DFT results

| formula | space group | functional | result |
|---|---|---|---|
| ordered MoS0.5Se1.5 | P-6m2, no. 187 | PBE+D3(BJ) | calculated band gap 0.5 eV |
| InGaP2 | P3m1 | DFT (PBEsol) | ΔHf -0.3 eV/atom |